Calculated properties

AM05 run on Zr2Ti2GaAl3 (P2/m) (remark: doubtful: it includes the strain energy of another functional's geometry) finished: E_mix (ref. Ti4GaAl3 and Zr4GaAl3, both Pmmm) = 35.96 meV per atom
AM05 run on Zr3TiGaAl3 (Pm) (remark: doubtful: it includes the strain energy of another functional's geometry) finished: E_mix (ref. Ti4GaAl3 and Zr4GaAl3, both Pmmm) = 17.75 meV per atom